DFT results

| formula | space group | system | method | remark | result |
|---|---|---|---|---|---|
| Y2AsSb | R-3m | Hf substituting for Y, 1 in 14 | r2SCAN meta-GGA | - | lattice constant a 4.216 Å; lattice constant c 20.83 Å; mean distance from the doped site to its 6 nearest neighbours 2.881 Å; change in volume per atom -1.796 % |
| Tl2SeBr6 | I4/m, tetragonal | - | r²SCAN+rVV10 | - | electron effective mass 0.51 electron masses |
| Mn4CuO8 | C2/m, monoclinic | (100) surface plane, 3.8 Å film | PBEsol+DMFT | - | largest lasting moment of a d shell in the paramagnet 3.864 μB; largest instantaneous moment of a d shell 3.988 μB |
| cinnabar-type cadmium telluride | P3_121, trigonal | - | r2SCAN meta-GGA | - | lattice constant a 4.560 Å; lattice constant c 10.48 Å |
| Cs2CdS2 | Ibam | Ga substituting for Cd, 1 in 6 | MACE-MPA-0+D3(BJ) (machine-learned potential) | - | substitution energy -0.29 eV |
| CoAsS | Pmn21 | Se substituting for S, 1 in 8 | r²SCAN+rVV10 | doubtful: it includes the strain energy of another functional's geometry | substitution energy 0.56 eV |
| MgZnSi2P4 | I-4 | Se substituting for P, 1 in 16 | DFT-LDA | doubtful: it includes the strain energy of another functional's geometry | substitution energy 0.61 eV |
| InGa2N2As | Imm2, orthorhombic | - | HSE06 hybrid DFT | - | formation energy -0.09 eV per atom |